Simulation summary

[r2SCAN] O2Si (P2_12_12_1, No. 19): average atomic basin volume of silicon from Bader analysis = 2.7 Å3, average atomic basin volume of oxygen from Bader analysis = 19.0 Å3
[r2SCAN] BiPd6Sc (P4/mmm, No. 123): average atomic basin volume of scandium from Bader analysis = 9.9 Å3, average atomic basin volume of palladium from Bader analysis = 17.2 Å3, average atomic basin volume of bismuth from Bader analysis = 18.6 Å3
[r2SCAN] Cr5Se8 (C2/m, No. 12): average atomic basin volume of chromium from Bader analysis = 10.6 Å3, average atomic basin volume of selenium from Bader analysis = 28.5 Å3
[r2SCAN] Ni3Pt (Cmmm): average atomic basin volume of nickel from Bader analysis = 10.3 Å3, average atomic basin volume of platinum from Bader analysis = 16.5 Å3